Computed values

free-standing wz-ZnO(0001) (bulk space group P6_3mc, thickness of 6 cation layers) (2×2 cell, with 1 × (OH⁻ added on the positive face and H⁺ added on the negative face) per 36 Å² cell) was studied in r²SCAN+rVV10 (remark: not checked against measurements; includes the effect of the field from its faces' net charge), where its surface excess stress per side of the slab, parallel to the 6.46 Å cell axis (negative if compressive) equals -3.37 N/m, its excess in-plane normal force per unit width per face perpendicular to the 6.46 Å cell edge (positive in tension) equals -3.38 N/m and its magnitude of the excess stress σ<sub>xy</sub> per face (x along the 6.46 Å cell edge) equals 0.00 N/m.